DFT results

| crystal | system | functional | remark | result |
|---|---|---|---|---|
| amorphous Ga-Zn oxide (Ga:Zn = 5:1) | Ga atom (bonded to 4 O; 3.75 Å from the defect) at interstitial H (charge -1; as a hydroxyl; nearest metals Ga at 2.3 Å, Zn at 2.4 Å, Ga at 2.6 Å, Ga at 3.1 Å and Zn at 3.2 Å) | LAK on r²SCAN geometries | such values missed their lab check; a learned potential made the glass; metals trap two of the electrons | C_Q(⁷¹Ga) -17.4 MHz |
| amorphous In-Ga-O with In:Ga = 1:2 | Ga atom (bonded to 5 O; 3.89 Å from the defect) at an O vacancy holding one H (charge +1; as H on metal; the missing O was bonded to 1 In and 2 Ga; nearest metals Ga at 1.8 Å, Ga at 1.9 Å, In at 2.1 Å, Ga at 3.0 Å and Ga at 3.3 Å) | HSE06 on r²SCAN geometries | such values missed their lab check; a learned potential made the glass | C_Q(⁷¹Ga) 9.8 MHz |
| amorphous oxide with a metal composition of In:Ga:Zn = 1:4:1 | Ga atom (bonded to 5 O; 2.74 Å from the defect) at interstitial H (charge -1; as a hydroxyl; nearest metals Ga at 2.3 Å, Ga at 2.5 Å, Ga at 2.5 Å, Ga at 2.6 Å and Ga at 2.7 Å) | HSE06 on r²SCAN geometries | such values missed their lab check; a learned potential made the glass; it may ionize in a larger cell; metals trap two of the electrons, and in HSE06 such forms are almost never as stable as charge +1 | C_Q(⁷¹Ga) -12.6 MHz |
| amorphous In-Ga-O with In:Ga = 1:5 | Ga atom (bonded to 4 O at 1.82 to 1.89 Å) (the 4th highest in coupling of 4 such), no defects, quench #4 | r²SCAN with semicore states | such values missed their lab check; a learned potential made the glass | C_Q(⁷¹Ga) -13.3 MHz |
| amorphous Ga-Zn-O with Ga:Zn = 2:1 | Ga atom (bonded to 4 O; 3.81 Å from the defect) at interstitial H (charge -1; as a hydroxyl; nearest metals Ga at 2.4 Å, Zn at 2.5 Å, Ga at 2.7 Å, Zn at 2.8 Å and Ga at 2.9 Å) | DFT-r2SCAN | such values missed their lab check; a learned potential made the glass; metals trap two of the electrons; includes a lasting rearrangement of the glass | C_Q(⁷¹Ga) -17.3 MHz; electric field gradient asymmetry parameter 0.71 |
| amorphous oxide with a metal composition of In:Ga:Zn = 3:2:1 | Ga atom (bonded to 4 O; 3.72 Å from the defect) at an O vacancy (charge 0; the missing O was bonded to 2 In and 1 Ga; nearest metals In at 1.5 Å, In at 1.8 Å, Ga at 2.2 Å, In at 3.6 Å and Ga at 3.7 Å) | DFT-r2SCAN | such values missed their lab check; a learned potential made the glass; the structure isn't a minimum in HSE06 | C_Q(⁷¹Ga) -7.7 MHz; electric field gradient asymmetry parameter 0.89 |